Formula & Symmetry & Case & Theory & N(E) within ~0.4 eV of E_F [states/eV per atom] \\
\hline
B2 NiAl & Pm-3m, no. 221 & antimony incorporated on the aluminum sublattice (SbAl), 1 in 16 & r2SCAN+rVV10 & 0.398 \\